Simulation summary

According to DFT-r2SCAN, beryllium incorporated on the copper sublattice (BeCu) (site 1 of 2) in famatinite-type Cu3AsSe4 (1 in 12) has an electronic density of states near the Fermi level (within about 0.4 eV) of 0.372 states/eV per atom.

According to r2SCAN+rVV10, a neutral yttrium-on-iron antisite defect (YFe) in cubic Y3Fe4Si4 (I-43m) (33-atom cell) has an electronic density of states near the Fermi level (within about 0.4 eV) of 0.605 states/eV per atom.

At the DFT-r2SCAN level, the neutral yttrium vacancy (VY) (14-fold site) in orthorhombic Y3GaN (Cmcm) (30-atom cell) shows an electronic density of states near the Fermi level (within about 0.4 eV) of 0.607 states/eV per atom.

At the DFT-PBEsol level, the neutral zinc vacancy (VZn) (12-fold site) in monoclinic Au2Zn2Al (P2/c) (30-atom cell) shows an electronic density of states near the Fermi level (within about 0.4 eV) of 0.315 states/eV per atom.

At the DFT-HSE06 level, the neutral niobium vacancy (VNb) (site 3 of 3) in orthorhombic Nb5Te (Cmmm) (24-atom cell) shows an electronic density of states near the Fermi level (within about 0.4 eV) of 0.620 states/eV per atom.

According to GAM, hexagonal La5CuBi3 (P63/mcm) has an electronic density of states near the Fermi level (within about 0.4 eV) of 1.412 states/eV per atom.

At the DFT-HSE06 level, a neutral Ag-on-Al antisite in Sc4Ag2ZnAl (R-3m) (32-atom cell) shows an electronic density of states near the Fermi level (within about 0.4 eV) of 0.544 states/eV per atom.

According to GAM, tetragonal Ir3Fe4 (I4/mmm) has an electronic density of states near the Fermi level (within about 0.4 eV) of 0.810 states/eV per atom, a degree of spin polarisation around EF of -10.15 % and a maximum local spin moment of 2.950 Bohr magnetons.

At the DFT-PBEsol level, Pt substituting for Co in Fe3Co4Ge (P4/mmm) (1 in 16) shows an electronic density of states near the Fermi level (within about 0.4 eV) of 0.912 states/eV per atom, a degree of spin polarisation around EF of -57.68 %, a net magnetic moment of the simulation cell (spin only) of 55.99 Bohr magnetons and a maximum local spin moment of 2.814 Bohr magnetons.

According to DFT-r2SCAN, 9M-barium iridate has an electronic density of states near the Fermi level (within about 0.4 eV) of 0.349 states/eV per atom, a degree of spin polarisation around EF of -37.83 % and a maximum local spin moment of 0.594 Bohr magnetons.

According to r2SCAN+rVV10, the neutral copper vacancy (VCu) in rhombohedral Nb2Co3Cu (R-3m) (24-atom cell) (remark: doubtful: the cells may be in different spin or electronic states, so their differences needn't come from the stated change) has an electronic density of states near the Fermi level (within about 0.4 eV) of 0.984 states/eV per atom and a net magnetic moment of the simulation cell (spin only) of 23.27 Bohr magnetons.

At the DFT-HSE06 level, the neutral magnesium vacancy (VMg) in tetragonal MgSc2Ge2 (P4/mbm) (30-atom cell) shows an electronic density of states near the Fermi level (within about 0.4 eV) of 0.331 states/eV per atom.

According to DFT-r2SCAN, selenium incorporated on the sulfur sublattice (SeS) (site 1 of 2) in orthorhombic Sc4S3 (Cmmm) (1 in 12) has an electronic density of states near the Fermi level (within about 0.4 eV) of 0.544 states/eV per atom.

At the DFT-r2SCAN level, Sr4RhAg (C2/c) shows an electronic density of states near the Fermi level (within about 0.4 eV) of 0.577 states/eV per atom.

At the DFT-r2SCAN level, CaPd6Bi (P4/mmm) shows an electronic density of states near the Fermi level (within about 0.4 eV) of 0.468 states/eV per atom.

According to DFT-PBEsol, the neutral zinc vacancy (VZn) in cubic CaAgZn4 (F-43m) (24-atom cell) (remark: doubtful) has an electronic density of states near the Fermi level (within about 0.4 eV) of 0.351 states/eV per atom.

According to DFT-PBEsol, Pd2AuZn3 (P4/mmm) has an electronic density of states near the Fermi level (within about 0.4 eV) of 0.289 states/eV per atom, a GH of 32.89 GPa, an E_Hill of 92.21 GPa, a C11 of 205.9 GPa, a C12 of 117.5 GPa and a C13 of 152.5 GPa.

At the SG4 level, cubic YCu6O8Cl (Fm-3m) shows an electronic density of states near the Fermi level (within about 0.4 eV) of 0.478 states/eV per atom.

According to OFR2, rhombohedral Y5Zr3N8 (R-3m) has an electronic density of states near the Fermi level (within about 0.4 eV) of 0.213 states/eV per atom.

According to DFT-r2SCAN, monoclinic CaPt4Au8 (C2/m) has an electronic density of states near the Fermi level (within about 0.4 eV) of 0.433 states/eV per atom.

At the DFT-PBEsol level, TaCrGaC (P-6m2) shows an electronic density of states near the Fermi level (within about 0.4 eV) of 0.661 states/eV per atom and a maximum local spin moment of 0.000 Bohr magnetons.

According to DFT-r2SCAN, tetragonal NbWO5 (P4/nmm) has an electronic density of states near the Fermi level (within about 0.4 eV) of 0.286 states/eV per atom.

According to DFT (LDA), tetragonal ytterbium rhodium silicide (I4/mmm) has an electronic density of states near the Fermi level (within about 0.4 eV) of 0.348 states/eV per atom.

According to DFT-HSE06, tetragonal Y3CuZn2 (P4/mmm) has an electronic density of states near the Fermi level (within about 0.4 eV) of 0.611 states/eV per atom.